Relaxed structures from a DFT study of a free-standing 1.28 nm thick (100) film of NiSi (Pnma); 20 atomic layers, both faces Si-terminated and cut 0.87 Å above the next Ni layer, with 5.4 N atoms/nm² adsorbed in an ordered layer on the top face

They can include metastable forms, forms that only their symmetry keeps from distorting, and reference structures, such as a clean host or a free molecule. Many lattices were held, and may come from another functional.

A film (1 N, 10 Ni and 10 Si atoms), relaxed in PBEsol:
21
Lattice="3.3378 0 0 0 5.5713 0 0 0 27.1" pbc="T T F"
Si 2.5 5.131 7.673
Ni 2.5 1.759 8.46
Ni 0.831 3.849 8.547
Si 0.831 0.569 9.319
Si 2.499 3.322 10.09
Ni 2.499 1.115 10.993
Ni 0.83 4.624 11.065
Si 0.83 2.406 11.926
Si 2.499 5.174 12.668
Ni 2.499 1.823 13.531
Ni 0.83 3.897 13.649
Si 0.83 0.546 14.499
Si 2.499 3.322 15.236
Ni 2.5 1.118 16.108
Ni 0.83 4.598 16.176
Si 0.831 2.407 17.084
Si 2.499 5.151 17.832
Ni 2.5 1.765 18.623
Ni 0.83 3.954 18.757
Si 0.832 0.689 19.697
N 0.823 4.7 20.36

A film (1 N, 10 Ni and 10 Si atoms), relaxed in PBEsol:
21
Lattice="3.3378 0 0 0 5.5713 0 0 0 27.1" pbc="T T F"
Si 2.502 5.071 7.639
Ni 2.501 1.691 8.44
Ni 0.833 3.782 8.511
Si 0.832 0.503 9.304
Si 2.502 3.263 10.06
Ni 2.501 1.051 10.986
Ni 0.833 4.562 11.053
Si 0.832 2.341 11.898
Si 2.501 5.096 12.649
Ni 2.5 1.744 13.51
Ni 0.831 3.818 13.632
Si 0.83 0.454 14.465
Si 2.499 3.238 15.231
Ni 2.498 1.005 16.061
Ni 0.829 4.515 16.185
Si 0.829 2.284 17.003
Si 2.495 5.091 17.819
Ni 2.496 1.746 18.678
Ni 0.826 3.87 18.81
N 2.495 3.511 19.296
Si 0.826 0.496 19.621

A film (1 N, 10 Ni and 10 Si atoms), relaxed in PBEsol:
21
Lattice="3.3378 0 0 0 5.5713 0 0 0 27.1" pbc="T T F"
Si 2.504 5.079 7.607
Ni 2.504 1.7 8.403
Ni 0.835 3.798 8.487
Si 0.835 0.509 9.266
Si 2.504 3.263 10.03
Ni 2.504 1.059 10.943
Ni 0.835 4.565 11.011
Si 0.835 2.348 11.873
Si 2.504 5.117 12.61
Ni 2.504 1.77 13.492
Ni 0.835 3.848 13.579
Si 0.835 0.497 14.446
Si 2.504 3.268 15.196
Ni 2.504 1.064 16.045
Ni 0.835 4.547 16.1
Si 0.835 2.354 17.077
Si 2.504 5.086 17.763
Ni 2.504 1.714 18.561
Ni 0.835 3.96 18.677
Si 0.835 0.328 19.895
N 2.504 0.936 20.3

A film (1 N, 10 Ni and 10 Si atoms), relaxed in r2SCAN:
21
Lattice="3.3378 0 0 0 5.5713 0 0 0 27.1" pbc="T T F"
Si 2.504 5.085 7.601
Ni 2.504 1.694 8.406
Ni 0.835 3.812 8.477
Si 0.835 0.501 9.251
Si 2.504 3.256 10.032
Ni 2.504 1.068 10.948
Ni 0.835 4.562 10.999
Si 0.835 2.356 11.869
Si 2.504 5.125 12.61
Ni 2.504 1.761 13.494
Ni 0.835 3.852 13.571
Si 0.835 0.484 14.437
Si 2.504 3.256 15.192
Ni 2.504 1.069 16.046
Ni 0.835 4.535 16.091
Si 0.835 2.362 17.082
Si 2.504 5.092 17.76
Ni 2.504 1.692 18.555
Ni 0.835 3.98 18.677
Si 0.835 0.325 19.941
N 2.504 0.944 20.321

A film (1 N, 10 Ni and 10 Si atoms), relaxed in PBEsol:
21
Lattice="3.3378 0 0 0 5.5713 0 0 0 27.1" pbc="T T F"
Si 2.658 5.104 7.561
Ni 2.658 1.724 8.368
Ni 0.989 3.815 8.434
Si 0.989 0.527 9.222
Si 2.658 3.297 9.982
Ni 2.658 1.083 10.897
Ni 0.989 4.591 10.972
Si 0.989 2.378 11.824
Si 2.658 5.131 12.566
Ni 2.658 1.786 13.423
Ni 0.989 3.859 13.565
Si 0.989 0.51 14.385
Si 2.658 3.259 15.155
Ni 2.658 1.092 15.959
Ni 0.989 4.557 16.075
Si 0.989 2.333 17.074
Si 2.658 5.086 17.621
Ni 2.658 1.647 18.48
Ni 0.989 3.917 18.676
Si 2.658 5.475 20.003
N 0.989 4.927 20.352

A film (1 N, 10 Ni and 10 Si atoms, net moment 0.3 μB), relaxed in r2SCAN:
21
Lattice="3.3378 0 0 0 5.5713 0 0 0 27.1" pbc="T T F"
Si 2.658 5.109 7.557
Ni 2.658 1.715 8.376
Ni 0.989 3.825 8.43
Si 0.989 0.514 9.209
Si 2.658 3.286 9.99
Ni 2.658 1.09 10.903
Ni 0.989 4.587 10.966
Si 0.989 2.385 11.824
Si 2.658 5.141 12.57
Ni 2.658 1.779 13.428
Ni 0.989 3.865 13.56
Si 0.989 0.498 14.377
Si 2.658 3.252 15.155
Ni 2.658 1.096 15.963
Ni 0.989 4.551 16.072
Si 0.989 2.343 17.07
Si 2.658 5.09 17.625
Ni 2.658 1.636 18.475
Ni 0.989 3.923 18.671
Si 2.658 5.47 20.011
N 0.989 4.94 20.362
